Simulation summary

- Ti2W3CN4 in P3m1, -1% biaxial strain in the (0001) plane: PBEsol calculated E_g 0.00 eV
- monoclinic N8Pb3Si3 in Pm, No. 6, keeping the Ge3Si3N8 lattice: PBEsol calculated E_g 0.56 eV
- Al2O3 in R-3: GW (G0W0 from PBEsol) calculated E_g 8.62 eV [measured: Al2O3 (phase not stated): band gap = 8.8 eV]
- hexagonal C4Mo2TaW in P-6m2, No. 187, [1-100] axis strained uniaxially by +1.5%: PBEsol calculated E_g 0.00 eV
- trigonal S3SeTaW in P3m1, No. 156: HSE06 calculated E_g 0.00 eV
- MgO3Sn2, free-standing 2D crystal, +2% uniaxial strain along the shortest lattice vector: HSE06@PBE calculated E_g 3.20 eV
- hexagonal Se2TaTe2W in P-6m2, No. 187, [1-100] axis strained uniaxially by -0.8%: rev-vdW-DF2 calculated E_g 0.00 eV
- cubic ordered In0.75Al0.25N in P-43m, No. 215: PBE calculated E_g 0.41 eV
- InGa5Al2Te8 in P3m1: PBE+D3(BJ) calculated E_g 0.20 eV
- rhombohedral ScAlO3 (scandium aluminate) in R-3c, No. 167: HSE06 calculated E_g 5.78 eV
- trigonal ordered AlP0.5As0.5 in P3m1, No. 156, -0.75% isotropic strain within the (0001) plane: HSE06@PBE calculated E_g 1.96 eV
- trigonal S2SeZn3 in P3m1, No. 156, -2.4% isotropic strain within the (11-20) plane: HSE06@PBE calculated E_g 2.50 eV
- hexagonal GST-147, [0001] axis strained uniaxially by +0.5%: HSE06@PBE (remark: doubtful: the step to a band edge, which was taken from another method's bands, may not hold here) calculated E_g 0.30 eV [measured: GeSb4Te7 (amorphous): optical gap = 0.5 eV (film, optical transmission)]
- triclinic GeSe12Si2Sn3 in P1, No. 1: PBE+D3 calculated E_g 0.98 eV
- rhombohedral InO3Sc in R3c, No. 161: RPBE calculated E_g 2.51 eV
- orthorhombic ordered Ga0.5Al0.5N in Pmn21, No. 31, P = 2 GPa: HSE06@PBE calculated E_g 4.37 eV